First-principles data

| formula | symmetry | method | result |
|---|---|---|---|
| orthorhombic C2H6I5SeTa | Cmc21 | r2SCAN+D3(BJ) | volume 24.8 A^3/atom |
| orthorhombic IrCo5Ni | Cmmm | DFT (r2SCAN) | electronic density of states near the Fermi level (within about 0.4 eV) 0.914 states/eV per atom; spin polarization near EF -49.03 %; highest spin magnetic moment among all atomic sites 2.014 μB |